formula, space group, method, exothermicity of the N2 uptake reaction [eV per molecule], first-step gravimetric N2 capacity [%]
SnCuCa2GeAs, "R3m, no. 160", DFT-r2SCAN, 1.54, 6.8